DFT results

HSE12 predicts that a (100) slab of La2Ni2Sn intermetallic (space group P4/mbm, tetragonal) (film thickness 7.5 Å) (remark: doubtful) has a density of states N(E) averaged over approximately EF ± 0.2 eV of 0.497 states/eV per atom.